Calculated properties

WCrO4 (No. 65), (010) surface plane, 10.0 Å thick film by HSE06 (remark: not the ground state) => work function 4.6 eV
CoPt5 (No. 65), (010) surface plane, 11.6 Å thick film by HSE03 => work function 5.4 eV
Ta3Ni2 (No. 139), (110) surface plane, 6.7 Å thick film by HSE06 => work function 4.5 eV
La4N2O, (11-20) thin film, ca. 9 Å thick, in the ordered crystal's own setting, outermost La sites occupied by Gd by HSE06 => work function 2.6 eV
AuZnGe (No. 216), (110) surface plane, 10.7 Å thick film by HSE06 => work function 4.7 eV
CaPtAl (P-62m), (10-10) surface, 17.8 Å film by vdW-DF-C09 => work function 2.1 eV
NbPd2, (110) thin film, thickness ≈ 9 Å, Hf substituted for the outermost Nb by HSE06 => work function 4.2 eV
CaCo2P2, (100) thin film, ca. 8 Å thick, in the ordered crystal's own setting, outermost Ca sites occupied by Sr by PBEsol => work function 3.5 eV
La3In2Ge (P-3m1), (10-10) surface, 18.6 Å film by PBEsol => work function 3.1 eV
Sc4InGeC2 (No. 187), (11-20) surface plane, 6.6 Å thick film by r²SCAN => work function 2.7 eV
Sr2Cu (No. 12), (010) surface plane, 6.4 Å thick film by vdW-DF3-opt2 => work function 3.0 eV
Sc6RuP2 (No. 189), (10-10) surface plane, 12.4 Å thick film by MGGAC => work function 2.9 eV